## Mn2S8TiV (#2)
r2SCAN results
remark: doubtful: it includes the strain energy of another functional's geometry
energy of mixing from TiMnS4 and VMnS4 in the C2/m structure: 4.812 meV/atom